* Fe13Ge3 [No. 221], molybdenum dopant on a germanium site (Mo_Ge), 1/6 substitution: PBEsol substitutional energy 0.63 eV
* Re2Mo3S10 [No. 8]: rev-vdW-DF2 (remark: doubtful: the average over energy may be far from the value at the Fermi level itself, and can even change the other way) average DOS within approximately ±0.4 eV of the Fermi level 0.376 states/eV per atom
* Mn3Si4 [No. 139], (1 0 1)-oriented surface, 8.5 Å thick layer: r2SCAN net magnetization 0.68 μB/atom
* Au3Pt [No. 123], (1 1 0)-oriented surface, 8.1 Å thick layer: EAM (force field) γ_surf 0.69 J m⁻²
* MoSr4O6 [No. 167], indium dopant on a strontium site (In_Sr) (6-fold site), 1/16 substitution: LDA average DOS within approximately ±0.4 eV of the Fermi level 0.340 states/eV per atom, spin polarization P close to the Fermi level 56.60 %, total magnetization of the cell 8.799 μ_B, largest local magnetic moment (spin contribution) 1.671 μ_B
* InAl5N3P3 [P3m1], C substituting for N (site 1 of 3), 1 in 12: PBEsol average DOS within approximately ±0.4 eV of the Fermi level 0.060 states/eV per atom
* epsilon-InSe, rhodium dopant on an indium site (Rh_In) (site 2 of 2), 1/16 substitution: PET-OMat-S+D3(BJ) (machine-learned potential) substitutional energy 2.21 eV
* Ti3O4 [Fmmm]: LDA computed energy band gap 0.00 eV
* Pb2K2AsSb [No. 156], neutral antimony-on-lead antisite defect (Sb_Pb) (next to 3 Sb), 24-site supercell: BEEF-vdW computed width of the largest electronic gap close to EF 0.213 eV, computed energy of the lowest unoccupied state relative to the highest occupied state 0.000 eV
* kotulskite (PdTe) [No. 194], neutral tellurium-on-palladium antisite defect (Te_Pd), 32-atom simulation cell, Te-rich chemical potentials: PBEsol formation energy E_f 1.27 eV
* Ac2ZnMnO6 [C2/m], neutral Mn-on-Ac antisite, 30-atom cell: B3LYP computed width of the largest electronic gap close to EF 2.851 eV, computed energy of the lowest unoccupied state relative to the highest occupied state 2.851 eV, total magnetization of the cell 13 μ_B, largest local magnetic moment (spin contribution) 3.495 μ_B
* NiCu5V2 [No. 115]: TM average DOS within approximately ±0.4 eV of the Fermi level 0.770 states/eV per atom